First-principles data

With HSE06+D3, we obtain for trigonal Ge3TeSe2 (P3m1, no. 156) a calculated least direct gap of 0.93 eV, a density of 5.69 g/cm³ and an energy above competing phases of 36 meV/atom.